Task: estimate the G0W0@ωB97X-D3(BJ)//ωB97X-D3(BJ) result for gaseous SeOF2 (name: difluorooxoselenium).
Answer: binding energy of occupied level 1 (counted from the highest, with levels of like energy grouped) 12.4 eV, binding energy of occupied level 2 (counted from the highest, with levels of like energy grouped) 13.1 eV, binding energy of occupied level 3 (counted from the highest, with levels of like energy grouped) 14.1 eV, binding energy of occupied level 4 (counted from the highest, with levels of like energy grouped) 15.6 eV, binding energy of occupied level 5 (counted from the highest, with levels of like energy grouped) 16.2 eV and binding energy of occupied level 6 (counted from the highest, with levels of like energy grouped) 17.3 eV

Q: What does G0W0@ωB97X-D3(BJ)//ωB97X-D3(BJ) give for gaseous Ir(O2CH)3 (name: tris(formato)iridium) (remark: not checked against measurements)?
A: The binding energy of occupied level 1 (counted from the highest, with levels of like energy grouped) is 9.0 eV, the binding energy of occupied level 2 (counted from the highest, with levels of like energy grouped) is 9.5 eV, the binding energy of occupied level 3 (counted from the highest, with levels of like energy grouped) is 11.9 eV, the binding energy of occupied level 4 (counted from the highest, with levels of like energy grouped) is 12.2 eV, the binding energy of occupied level 5 (counted from the highest, with levels of like energy grouped) is 12.7 eV and the binding energy of occupied level 6 (counted from the highest, with levels of like energy grouped) is 13.4 eV.